Calculated properties

Task: estimate the PET-OMat-S (machine-learned potential) result for rhombohedral ordered PdTe₀.₇₅S₁.₂₅ (R3, #146).
Answer: bulk modulus B_0 80 GPa

In the lab, Pd (Fm-3m) shows a bulk modulus of 180.8 GPa (300 K).
Q: What does EAM (force field) give for Pd (Fm-3m)?
A: The bulk modulus B_0 is 195 GPa.

Task: estimate the PET-OMAD-S+D3(BJ) (machine-learned potential) result for monoclinic Cd₅HgS₃TeSe₂ (Pm, #6).
Answer: bulk modulus B_0 57 GPa

Task: estimate the PET-OMAD-S (machine-learned potential) result for orthorhombic ordered Mg₀.₇₅Zn₀.₂₅Te₀.₂₅Se₀.₇₅ (Imma, #74).
Answer: bulk modulus B_0 59 GPa

Q: What does SevenNet-l3i5 (machine-learned potential) give for Mg2Pt3O8 (R-3m)?
A: The bulk modulus B_0 is 117 GPa.

Task: estimate the PBE+D4 result for cubic Mg₄Ag₃Au intermetallic (Im3̄m, #229).
Answer: bulk modulus B_0 74 GPa

Task: estimate the MACE-MPA-0 (machine-learned potential) result for orthorhombic TiTa₂Si₆ (titanium tantalum silicide) (C222, #21).
Answer: bulk modulus B_0 222 GPa

Q: What does PET-MAD-S 1.6 (machine-learned potential) give for ScIn3N4 (Pm-3m)?
A: The bulk modulus B_0 is 183 GPa.

Task: estimate the SevenNet-0 (machine-learned potential) result for tetragonal ordered Hf₀.₅Zr₀.₅Si₀.₂₅Ge₀.₇₅O₄ (P4̄m2, #115).
Answer: bulk modulus B_0 195 GPa

Task: estimate the PET-OMat-S+D3(BJ) (machine-learned potential) result for luzonite Al₀.₂₅Ga₀.₇₅As (P4̄3m, #215).
Answer: bulk modulus B_0 68 GPa

Task: estimate the PBE result for rhombohedral CsKH₆SnO₆ (R3, #146).
Answer: bulk modulus B_0 26 GPa

Q: What does MACE-MPA-0 (machine-learned potential) give for monoclinic MgCdCuO₃ (magnesium cadmium copper oxide) (Cm, #8)?
A: The bulk modulus B_0 is 103 GPa.

Q: What does SevenNet-l3i5 (machine-learned potential) give for orthorhombic WIrO₄ (tungsten iridium oxide) (Cmmm, #65)?
A: The bulk modulus B_0 is 204 GPa.

Task: estimate the PET-OMat-S (machine-learned potential) result for Mn2IrPt (C2/m) (remark: not the ground state).
Answer: bulk modulus B_0 262 GPa

Task: estimate the PBEsol result for tetragonal FeCo₂Ni intermetallic (P4/mmm, #123).
Answer: bulk modulus B_0 213 GPa

Task: estimate the r2SCAN result for monoclinic ZnSnAsP (Cc, #9).
Answer: bulk modulus B_0 68 GPa

Q: What does SevenNet-l3i5 (machine-learned potential) give for rhombohedral La₂LuScO₆ (lanthanum lutetium scandium oxide) (R3, #146)?
A: The bulk modulus B_0 is 104 GPa.

Q: What does PBE give for cubic CaSn₃Se₄ (calcium tin selenide) (Pm3̄m, #221)?
A: The bulk modulus B_0 is 49 GPa.

Task: estimate the PBE result for MgZnSi2O6 (R3).
Answer: bulk modulus B_0 181 GPa

Q: What does PBEsol give for trigonal ordered Zr₀.₂₅Ti₀.₇₅Re₂ (P3m1, #156)?
A: The bulk modulus B_0 is 275 GPa.

Task: estimate the PET-OMat-S (machine-learned potential) result for monoclinic SnPbGe₆Te₈ (Cm, #8).
Answer: bulk modulus B_0 31 GPa

Task: estimate the PET-MAD-S 1.6 (machine-learned potential) result for cubic Li₃TlSe₃ (lithium thallium selenide) (Pm3̄m, #221).
Answer: bulk modulus B_0 38 GPa

Task: estimate the PET-OMat-S (machine-learned potential) result for monoclinic ordered In₀.₈Ga₀.₂Sb₀.₄As₀.₆ (Cm, #8).
Answer: bulk modulus B_0 45 GPa

Q: What does PBE give for cubic ordered Ta₀.₅Nb₀.₅ (Pm3̄m, #221)?
A: The bulk modulus B_0 is 183 GPa.